Q: What does r2SCAN give for the Al-for-Sc substitution at the Σ11 (113) symmetric [11̄0] tilt GB in Al₃Sc (L1_2) (substituting for Sc 1.5 Å from the boundary plane, one antisite atom per 1.11 nm²) (remark: not checked against measurements)?
A: The E_seg relative to a substitutional site in bulk Al₃Sc (negative if bound) is -1.01 eV.